| Crystal | Space group | Case | Functional | Heat of solution ΔH_sol at the solubility limit [eV] | Solute misfit volume [Å³ per solute atom] | Strongest solute–vacancy binding energy among neighboring sites [eV] |
|---|---|---|---|---|---|---|
| AlB2-type tantalum diboride | P6/mmm | dilute strontium-on-tantalum substitution | r2SCAN | 2.76 | 9.3 | -0.53 |